First-principles data

According to PBEsol, the indium monovacancy (V_In) in ZnInGaO4 (R3m, #160) (ordered host, defect in charge state -3) (remark: its small supercell probably lowers the symmetry; a lower structure may have been missed; this charge state may not be the stable one) has a distance of the nearest oxygen neighbor from the vacancy center of 2.41 angstrom, a d(vacancy–O) for the 2nd–4th nearest O of 2.43 angstrom and a distance from the vacancy to the 5th to 6th nearest O atoms of 2.46 angstrom.